Computed values

Ga$_{3}$AlN$_{3}$Sb (Amm2, #38) was studied in MACE-MPA-0 (machine-learned potential), where its arithmetic mean of the Voigt and Reuss shear moduli equals 34.30 GPa, its VRH Young's modulus equals 90.51 GPa, its ν$_{VRH}$ equals 0.319, its longitudinal wave velocity of the polycrystalline aggregate equals 4.808 km/s, its transverse sound velocity v$_{t}$ of the polycrystalline aggregate equals 2.478 km/s and its Debye temperature from elastic wave velocities equals 336.0 K.
Ga2Al3Sb5 (Imm2) was studied in r²SCAN, where its arithmetic mean of the Voigt and Reuss shear moduli equals 33.23 GPa, its VRH Young's modulus equals 82.98 GPa, its ν$_{VRH}$ equals 0.248, its empirical Vickers hardness estimate equals 5.018 GPa and its longitudinal wave velocity of the polycrystalline aggregate equals 4.596 km/s.
PbMg$_{4}$Te$_{3}$Se$_{2}$ (C2/m, #12) was studied in PET-OMAD-S (machine-learned potential), where its arithmetic mean of the Voigt and Reuss shear moduli equals 31.16 GPa, its VRH Young's modulus equals 77.48 GPa, its highest Gamma-point phonon wavenumber of the calculated cell equals 239.4 cm^-1, its ν$_{VRH}$ equals 0.243, its longitudinal wave velocity of the polycrystalline aggregate equals 4.041 km/s and its transverse sound velocity v$_{t}$ of the polycrystalline aggregate equals 2.353 km/s.
Within PET-OMat-S (machine-learned potential), Cu2TiSTe2 (C2/m) is found to have an arithmetic mean of the Voigt and Reuss shear moduli of 22.56 GPa, a VRH Young's modulus of 57.44 GPa, a ν$_{VRH}$ of 0.273, a longitudinal wave velocity of the polycrystalline aggregate of 3.538 km/s, a transverse sound velocity v$_{t}$ of the polycrystalline aggregate of 1.976 km/s and a Debye temperature from elastic wave velocities of 233.2 K.